According to r2SCAN ΔSCF, the (Cl<sub>C</sub> + Mg<sub>Si</sub>) complex in 4H-SiC (4H polytype, charge +1, on the C site with 4 Si at 1.89 Å and the Si site with 4 C at 1.89 to 1.90 Å, atom: Cl with 3 Si at 2.24 to 2.31 Å and 1 Mg at 2.33 Å, part of the defect) (remark: such values missed their lab check, which had only other elements) has a Cl 2p core-level shift with respect to Cl_C in the +3 charge state of -0.90 eV, a Cl 2p BE shift due to initial-state effects, relative to the Cl-on-C defect at q = +3 of -1.05 eV and a final-state screening term in ΔE<sub>B</sub>(Cl 2p) relative to Cl_C(q = +3) of 0.15 eV.